Simulation summary

1. tetragonal Pb₂AcNaS₄ (space group I-4m2, tetragonal): r²SCANh theoretical bandgap energy 1.87 eV
2. trigonal Pd₂MnO₆ (space group P-31m, trigonal): rev-vdW-DF2 G_H 44.27 GPa, Young's modulus (Voigt–Reuss–Hill average) 109.6 GPa, C11 311.4 GPa, C12 79.56 GPa, C13 22.72 GPa, C33 39.22 GPa
3. monoclinic Lu₂Y₃LaN₆ (space group C2, monoclinic): r2SCAN hole conductivity effective mass (directional harmonic mean) 0.406 mₑ
4. (110) cubic CuIrHfSc surface (space group F-43m, cubic), 4.5 Å thick: r2SCAN density of states N(E) averaged over approximately E_F ± 0.2 eV 0.904 states/eV per atom
5. rhombohedral W₄Nb₃ (space group R-3m, rhombohedral): r2SCAN unit-cell parameter a 4.546 Å, lattice constant c 19.53 Å
6. tetragonal ruthenium sesquisilicide: r2SCAN hole conductivity effective mass (directional harmonic mean) 0.393 mₑ [measured: Ru2Si3 (orthorhombic, Pbcn): hole mass = 7.5 m_e (derived from temperature dependence of transport, Hall mobility and Seebeck)]
7. BaAg2 (space group P6/mmm), (11-20) surface, 14.4 Å film: LDA density of states N(E) averaged over approximately E_F ± 0.2 eV 0.355 states/eV per atom
8. Sr4Mg3 (space group Cmmm): HSE12 density of states N(E) averaged over approximately E_F ± 0.4 eV 0.825 states/eV per atom
9. Sc2GeN (space group P63/mmc), (11-20) surface, 8.0 Å film: r²SCAN+rVV10 surface energy 1.83 J/m²
10. monoclinic ZnCd₃Mg₂Se₆ (space group Cm, monoclinic): HSE06 theoretical max. energy gap near E_F 2.211 eV, theoretical ε(lowest unoccupied) − ε(highest occupied) 2.211 eV
11. cubic RaPo (space group Fm-3m, cubic), Pb substituting for Ra (Pb_Ra), 1 in every 16 substituted: HSE06 theoretical max. energy gap near E_F 2.377 eV, theoretical ε(lowest unoccupied) − ε(highest occupied) 2.377 eV
12. triclinic SnGaIn₆P₆ (space group P1, triclinic), small pair separation: r2SCAN d_min(Sn–Sn) 3.183 Å